Simulation summary

Task: estimate the PBEsol on rescaled r2SCAN geometries result for a freestanding 1.78-nm-thick (111)-oriented thin film of Ir (Fm-3m) (8 atomic layers, with 7.8 H atoms/nm² adsorbed in an ordered layer on the top face, 300 K, current along [10-1]) (remark: not checked against measurements).
Answer: G_ball/W 32.2 G₀/nm, ballistic conductance per unit area 1.41 ×10¹⁵ S/m², ballistic conductance per area normalized to the bulk value 0.689, (σ/τ)/(σ/τ)_bulk at equal constant τ 0.522 and G_bal/G_bal,clean along the same crystal direction 0.810

Task: estimate the PBEsol + non-self-consistent spin-orbit coupling on rescaled r2SCAN geometries result for a free-standing 1.79 nm thick (110) film of W (Im-3m) (8 atomic layers, 300 K, current along [1-1-1]) (remark: not checked against measurements).
Answer: G_ball/W 23.1 G₀/nm, ballistic conductance per unit area 1.00 ×10¹⁵ S/m², ballistic conductance per area normalized to the bulk value 1.15 and (σ/τ)/(σ/τ)_bulk at equal constant τ 0.927

Task: estimate the RPBE on rescaled r2SCAN geometries result for a freestanding 1.75-nm-thick (100)-oriented thin film of CoSi (P213) (32 atomic layers, both faces Co/Si-terminated and cut 0.87 Å above the next Co/Si layer, 300 K, current along the less conductive in-plane <100> axis) (remark: not checked against measurements; functionals differ widely on its moments).
Answer: G_ball/W 4.14 G₀/nm, ballistic conductance per unit area 0.180 ×10¹⁵ S/m², ballistic conductance per area normalized to the bulk value 2.39, (σ/τ)/(σ/τ)_bulk at equal constant τ 2.03 and relative contribution of the majority spin channel to the total ballistic conductance 60 %

Q: What does RPBE on rescaled PBEsol geometries give for a freestanding 1.06-nm-thick (10-10)-oriented thin film of Co (P63/mmc) (10 atomic layers, both faces Co-terminated and cut 0.71 Å above the next layer, 300 K, current along [1-210]) (remark: not checked against measurements)?
A: The G_ball/W is 16.3 G₀/nm, the ballistic conductance per unit area is 1.16 ×10¹⁵ S/m², the ballistic conductance per area normalized to the bulk value is 1.09, the (σ/τ)/(σ/τ)_bulk at equal constant τ is 1.11 and the relative contribution of the majority spin channel to the total ballistic conductance is 46 %.

Task: estimate the DFT (r2SCAN) result for a freestanding 0.72-nm-thick (100)-oriented thin film of Cu (Fm-3m) (4 atomic layers, 300 K, current along [011]) (remark: not checked against measurements).
Answer: G_ball/W 11.3 G₀/nm, ballistic conductance per unit area 1.23 ×10¹⁵ S/m², ballistic conductance per area normalized to the bulk value 1.04 and (σ/τ)/(σ/τ)_bulk at equal constant τ 0.932

Q: What does PBEsol on rescaled r2SCAN geometries give for a freestanding 0.76-nm-thick (100)-oriented thin film of Rh (Fm-3m) (4 atomic layers, with 6.9 F atoms/nm² adsorbed in an ordered layer on the top face, 300 K, current along [011]) (remark: not checked against measurements; functionals differ widely on its moments)?
A: The Sharvin conductance per unit width with EF shifted by -0.2 eV is 16.9 G₀/nm, the Sharvin conductance per unit width with EF shifted by -0.1 eV is 15.8 G₀/nm, the Sharvin conductance per unit width with EF shifted by +0.1 eV is 11.8 G₀/nm and the Sharvin conductance per unit width with EF shifted by +0.2 eV is 11.3 G₀/nm.

Task: estimate the RPBE on rescaled r2SCAN geometries result for a freestanding 1.29-nm-thick (100)-oriented thin film of NiAl (Pm-3m) (9 atomic layers, both faces Al-terminated, with 6.1 Cl atoms/nm² adsorbed in an ordered layer on the top face, 300 K, current along [011]) (remark: not checked against measurements).
Answer: Sharvin conductance per unit width with EF shifted by -0.2 eV 15.3 G₀/nm, Sharvin conductance per unit width with EF shifted by -0.1 eV 15.0 G₀/nm, Sharvin conductance per unit width with EF shifted by +0.1 eV 16.0 G₀/nm and Sharvin conductance per unit width with EF shifted by +0.2 eV 15.0 G₀/nm

Task: estimate the RPBE on rescaled r2SCAN geometries result for a freestanding 0.7-nm-thick (10-10)-oriented thin film of Ru (P63/mmc) (6 atomic layers, both faces Ru-terminated and cut 0.78 Å above the next layer, 300 K, current along [0001]) (remark: not checked against measurements; functionals differ widely on its moments).
Answer: Sharvin conductance per unit width with EF shifted by -0.2 eV 11.6 G₀/nm, Sharvin conductance per unit width with EF shifted by -0.1 eV 11.9 G₀/nm, Sharvin conductance per unit width with EF shifted by +0.1 eV 10.3 G₀/nm and Sharvin conductance per unit width with EF shifted by +0.2 eV 9.76 G₀/nm

Task: estimate the DFT (r2SCAN) result for a freestanding 0.5-nm-thick (100)-oriented thin film of Ta (Im-3m) (3 atomic layers, 300 K, current along [001]) (remark: not checked against measurements).
Answer: G_ball/W 7.06 G₀/nm, ballistic conductance per unit area 1.10 ×10¹⁵ S/m², ballistic conductance per area normalized to the bulk value 0.626 and (σ/τ)/(σ/τ)_bulk at equal constant τ 0.590

Q: What does DFT (r2SCAN) give for a freestanding 0.5-nm-thick (001)-oriented thin film of TiSi (Pnma) (8 atomic layers, both faces Si/Ti-terminated and cut 1.13 Å above the next Si/Ti layer, 300 K, current along [010]) (remark: not checked against measurements)?
A: The Sharvin conductance per unit width with EF shifted by -0.2 eV is 4.11 G₀/nm, the Sharvin conductance per unit width with EF shifted by -0.1 eV is 4.88 G₀/nm, the Sharvin conductance per unit width with EF shifted by +0.1 eV is 4.54 G₀/nm and the Sharvin conductance per unit width with EF shifted by +0.2 eV is 4.68 G₀/nm.

Task: estimate the RPBE on rescaled r2SCAN geometries result for a freestanding 0.71-nm-thick (110)-oriented thin film of CuAl2 (I4/mcm) (7 atomic layers, both faces Al-terminated and cut 0.77 Å above the next Cu layer, 300 K, current along [001]) (remark: not checked against measurements).
Answer: G_ball/W 9.05 G₀/nm, ballistic conductance per unit area 0.973 ×10¹⁵ S/m², ballistic conductance per area normalized to the bulk value 0.862 and (σ/τ)/(σ/τ)_bulk at equal constant τ 0.699

Task: estimate the r2SCAN on rescaled PBEsol geometries result for a freestanding 0.68-nm-thick (111)-oriented thin film of Pt (Fm-3m) (3 atomic layers, 300 K, current along [1-21]) (remark: not checked against measurements).
Answer: G_ball/W 15.3 G₀/nm, ballistic conductance per unit area 1.74 ×10¹⁵ S/m², ballistic conductance per area normalized to the bulk value 0.845 and (σ/τ)/(σ/τ)_bulk at equal constant τ 0.730

Task: estimate the RPBE on rescaled r2SCAN geometries result for a freestanding 3.07-nm-thick (111)-oriented thin film of CoSi2 (Fm-3m) (30 atomic layers, both faces Si-terminated and cut 0.77 Å above the next Co layer, 300 K, current along [1-21]) (remark: not checked against measurements).
Answer: G_ball/W 29.6 G₀/nm, ballistic conductance per unit area 0.739 ×10¹⁵ S/m², ballistic conductance per area normalized to the bulk value 0.926 and (σ/τ)/(σ/τ)_bulk at equal constant τ 0.769

Q: What does PBEsol + non-self-consistent spin-orbit coupling on rescaled r2SCAN geometries give for a freestanding 1.75-nm-thick (0001)-oriented thin film of MoP (P-6m2) (11 atomic layers, both faces P-terminated, 300 K, current along [11-20]) (remark: not checked against measurements)?
A: The G_ball/W is 11.6 G₀/nm, the ballistic conductance per unit area is 0.517 ×10¹⁵ S/m², the ballistic conductance per area normalized to the bulk value is 0.825 and the (σ/τ)/(σ/τ)_bulk at equal constant τ is 0.513.

Task: estimate the DFT (r2SCAN) result for a freestanding 1.85-nm-thick (010)-oriented thin film of TiSi2 (Fddd) (with a the shortest axis and c the longest, 27 atomic layers, both faces Si-terminated and cut 0.72 Å above the next Ti layer, 300 K, current along [100]) (remark: not checked against measurements).
Answer: G_ball/W 13.4 G₀/nm, ballistic conductance per unit area 0.559 ×10¹⁵ S/m², ballistic conductance per area normalized to the bulk value 0.836 and (σ/τ)/(σ/τ)_bulk at equal constant τ 0.598

Task: estimate the PBEsol + non-self-consistent spin-orbit coupling on rescaled r2SCAN geometries result for a freestanding 0.32-nm-thick (001)-oriented thin film of RhSi (Pnma) (4 atomic layers, both faces Si-terminated and cut 0.93 Å above the next Rh layer, 300 K, current along [100]) (remark: not checked against measurements; the relaxation wasn't fully converged; functionals differ widely on its moments).
Answer: Sharvin conductance per unit width with EF shifted by -0.2 eV 2.04 G₀/nm, Sharvin conductance per unit width with EF shifted by -0.1 eV 3.59 G₀/nm, Sharvin conductance per unit width with EF shifted by +0.1 eV 4.49 G₀/nm and Sharvin conductance per unit width with EF shifted by +0.2 eV 3.74 G₀/nm

Task: estimate the DFT (r2SCAN) result for a freestanding 2.93-nm-thick (100)-oriented thin film of PtAl (P213) (24 atomic layers, both faces Al/Pt-terminated and cut 0.92 Å above the next Al/Pt layer, 300 K, current along the less conductive in-plane <100> axis) (remark: not checked against measurements).
Answer: G_ball/W 6.40 G₀/nm, ballistic conductance per unit area 0.170 ×10¹⁵ S/m², ballistic conductance per area normalized to the bulk value 0.838 and (σ/τ)/(σ/τ)_bulk at equal constant τ 0.857

Q: What does DFT (r2SCAN) give for a free-standing 1.09 nm thick (112) film of NbP (I41md) (10 atomic layers, unlike faces with the top one Nb-terminated, 300 K, current along [11-1]) (remark: not checked against measurements; magnetic here, unlike the bulk, perhaps spuriously; functionals differ widely on its moments)?
A: The Sharvin conductance per unit width with EF shifted by -0.2 eV is 1.83 G₀/nm, the Sharvin conductance per unit width with EF shifted by -0.1 eV is 2.22 G₀/nm, the Sharvin conductance per unit width with EF shifted by +0.1 eV is 2.69 G₀/nm and the Sharvin conductance per unit width with EF shifted by +0.2 eV is 2.58 G₀/nm.

Task: estimate the RPBE on rescaled PBEsol geometries result for a freestanding 1.2-nm-thick (110)-oriented thin film of CoAl (Pm-3m) (6 atomic layers, with 8.9 O atoms/nm² adsorbed in an ordered layer on the top face, 300 K, current along [1-10]) (remark: not checked against measurements).
Answer: G_ball/W 4.44 G₀/nm, ballistic conductance per unit area 0.282 ×10¹⁵ S/m², ballistic conductance per area normalized to the bulk value 0.674, (σ/τ)/(σ/τ)_bulk at equal constant τ 0.358 and G_bal/G_bal,clean along the same crystal direction 0.687

Q: What does PBEsol + non-self-consistent spin-orbit coupling on rescaled r2SCAN geometries give for a freestanding 0.69-nm-thick (100)-oriented thin film of NbAs (I41md) (4 atomic layers, with 2.4 H atoms/nm² adsorbed in an ordered layer on the top face, 300 K, current along [001]) (remark: not checked against measurements; a slightly lower magnetic state may exist)?
A: The G_ball/W is 2.41 G₀/nm, the ballistic conductance per unit area is 0.271 ×10¹⁵ S/m², the ballistic conductance per area normalized to the bulk value is 13.5 and the (σ/τ)/(σ/τ)_bulk at equal constant τ is 14.2.

Q: What does DFT (r2SCAN) give for a freestanding 0.63-nm-thick (110)-oriented thin film of RhAl (Pm-3m) (3 atomic layers, with 8 H atoms/nm² adsorbed in an ordered layer on the top face, 300 K, current along [1-10]) (remark: not checked against measurements)?
A: The G_ball/W is 5.03 G₀/nm, the ballistic conductance per unit area is 0.617 ×10¹⁵ S/m², the ballistic conductance per area normalized to the bulk value is 1.50, the (σ/τ)/(σ/τ)_bulk at equal constant τ is 1.15 and the G_bal/G_bal,clean along the same crystal direction is 0.951.

Q: What does PBEsol + non-self-consistent spin-orbit coupling on rescaled r2SCAN geometries give for a freestanding 3.13-nm-thick (100)-oriented thin film of RuAl (Pm-3m) (21 atomic layers, both faces Al-terminated, 300 K, current along [011]) (remark: not checked against measurements)?
A: The Sharvin conductance per unit width with EF shifted by -0.2 eV is 52.8 G₀/nm, the Sharvin conductance per unit width with EF shifted by -0.1 eV is 49.6 G₀/nm, the Sharvin conductance per unit width with EF shifted by +0.1 eV is 40.2 G₀/nm and the Sharvin conductance per unit width with EF shifted by +0.2 eV is 35.5 G₀/nm.

Task: estimate the RPBE on rescaled r2SCAN geometries result for a freestanding 1.17-nm-thick (110)-oriented thin film of Au (Fm-3m) (8 atomic layers, 300 K, current along [1-10]) (remark: not checked against measurements).
Answer: G_ball/W 13.7 G₀/nm, ballistic conductance per unit area 0.894 ×10¹⁵ S/m², ballistic conductance per area normalized to the bulk value 1.02 and (σ/τ)/(σ/τ)_bulk at equal constant τ 0.955

Task: estimate the RPBE on rescaled r2SCAN geometries result for a free-standing 1.85 nm thick (100) film of Ag (Fm-3m) (9 atomic layers, 300 K, current along [011]) (remark: not checked against measurements).
Answer: Sharvin conductance per unit width with EF shifted by -0.2 eV 19.6 G₀/nm, Sharvin conductance per unit width with EF shifted by -0.1 eV 20.2 G₀/nm, Sharvin conductance per unit width with EF shifted by +0.1 eV 20.1 G₀/nm and Sharvin conductance per unit width with EF shifted by +0.2 eV 20.6 G₀/nm

Q: What does RPBE on rescaled r2SCAN geometries give for a free-standing 0.18 nm thick (010) film of Ni2Si (Pnma) (1 atomic layer, 300 K, current along [100]) (remark: not checked against measurements)?
A: The G_ball/W is 2.68 G₀/nm, the ballistic conductance per unit area is 1.10 ×10¹⁵ S/m², the ballistic conductance per area normalized to the bulk value is 1.67, the (σ/τ)/(σ/τ)_bulk at equal constant τ is 2.06 and the relative contribution of the majority spin channel to the total ballistic conductance is 65 %.

Task: estimate the RPBE on rescaled r2SCAN geometries result for a freestanding 1.12-nm-thick (110)-oriented thin film of Mo (Im-3m) (5 atomic layers, with 7.1 Cl atoms/nm² adsorbed in an ordered layer on the top face, 300 K, current along [1-1-1]) (remark: not checked against measurements; the adsorbed atoms are so close that they probably repel and overlap).
Answer: Sharvin conductance per unit width with EF shifted by -0.2 eV 15.6 G₀/nm, Sharvin conductance per unit width with EF shifted by -0.1 eV 15.0 G₀/nm, Sharvin conductance per unit width with EF shifted by +0.1 eV 15.7 G₀/nm and Sharvin conductance per unit width with EF shifted by +0.2 eV 17.9 G₀/nm

Q: What does RPBE on rescaled r2SCAN geometries give for a freestanding 1.36-nm-thick (110)-oriented thin film of MoSi2 (I4/mmm) (6 atomic layers, 300 K, current along [1-10]) (remark: not checked against measurements)?
A: The Sharvin conductance per unit width with EF shifted by -0.2 eV is 5.14 G₀/nm, the Sharvin conductance per unit width with EF shifted by -0.1 eV is 4.27 G₀/nm, the Sharvin conductance per unit width with EF shifted by +0.1 eV is 7.67 G₀/nm and the Sharvin conductance per unit width with EF shifted by +0.2 eV is 8.47 G₀/nm.

Task: estimate the DFT (r2SCAN) result for a free-standing 3.09 nm thick (10-10) film of Os (P63/mmc) (26 atomic layers, both faces Os-terminated and cut 0.79 Å above the next layer, 300 K, current along [0001]) (remark: not checked against measurements; magnetic here, unlike the bulk, perhaps spuriously; functionals differ widely on its moments).
Answer: G_ball/W 41.2 G₀/nm, ballistic conductance per unit area 1.03 ×10¹⁵ S/m², ballistic conductance per area normalized to the bulk value 0.719, (σ/τ)/(σ/τ)_bulk at equal constant τ 0.549 and relative contribution of the majority spin channel to the total ballistic conductance 51 %

Q: What does DFT (r2SCAN) give for a free-standing 0.7 nm thick (110) film of Nb (Im-3m) (3 atomic layers, 300 K, current along [001]) (remark: not checked against measurements)?
A: The Sharvin conductance per unit width with EF shifted by -0.2 eV is 16.9 G₀/nm, the Sharvin conductance per unit width with EF shifted by -0.1 eV is 16.1 G₀/nm, the Sharvin conductance per unit width with EF shifted by +0.1 eV is 15.5 G₀/nm and the Sharvin conductance per unit width with EF shifted by +0.2 eV is 15.1 G₀/nm.

Task: estimate the RPBE on rescaled r2SCAN geometries result for a freestanding 1.89-nm-thick (111)-oriented thin film of Al3Sc (Pm-3m) (8 atomic layers, with 3.5 H atoms/nm² adsorbed in an ordered layer on the top face, 300 K, current along [1-21]) (remark: not checked against measurements).
Answer: G_ball/W 8.00 G₀/nm, ballistic conductance per unit area 0.324 ×10¹⁵ S/m², ballistic conductance per area normalized to the bulk value 0.583, (σ/τ)/(σ/τ)_bulk at equal constant τ 0.349 and G_bal/G_bal,clean along the same crystal direction 0.871

Q: What does PBEsol on rescaled r2SCAN geometries give for a freestanding 0.62-nm-thick (111)-oriented thin film of NiSi2 (Fm-3m) (6 atomic layers, both faces Si-terminated and cut 0.78 Å above the next Ni layer, 300 K, current along [1-21]) (remark: not checked against measurements; a slightly lower magnetic state may exist)?
A: The Sharvin conductance per unit width with EF shifted by -0.2 eV is 3.77 G₀/nm, the Sharvin conductance per unit width with EF shifted by -0.1 eV is 3.92 G₀/nm, the Sharvin conductance per unit width with EF shifted by +0.1 eV is 5.61 G₀/nm and the Sharvin conductance per unit width with EF shifted by +0.2 eV is 5.46 G₀/nm.

Q: What does RPBE on rescaled r2SCAN geometries give for a freestanding 0.5-nm-thick (010)-oriented thin film of NiSi (Pnma) (3 atomic layers, 300 K, current along [100]) (remark: not checked against measurements)?
A: The Sharvin conductance per unit width with EF shifted by -0.2 eV is 4.28 G₀/nm, the Sharvin conductance per unit width with EF shifted by -0.1 eV is 3.73 G₀/nm, the Sharvin conductance per unit width with EF shifted by +0.1 eV is 4.18 G₀/nm and the Sharvin conductance per unit width with EF shifted by +0.2 eV is 4.91 G₀/nm.